Calculated properties

HSE06+D3(BJ) gives GeGaSbSe (P3m1) a formation energy from the elements of -0.24 eV/atom.